First-principles data

Calculations on Pb3Cd2Se5 (C2/m) (-1% biaxial strain in the (001) plane) with DFT-r2SCAN yield a largest Cd–ligand distance in the first coordination shell of 3.008 Å and an out-of-plane strain normal to (001) of 0.742 %.
Calculations on Cs2NaCoF6 (Fm-3m) (-0.5% [111] uniaxial strain) with DFT-PBEsol yield a magnetic moment per atom of 0.40 μ_B/atom.